crystal, symmetry, theory, remark, ΔHf [eV per atom]
TiMo2N3, P63/mmc, BLYP, doubtful: it includes the strain energy of another functional's geometry, -0.91
V2S5, Pmmn, PET-OMat-S (machine-learned potential), -, -0.52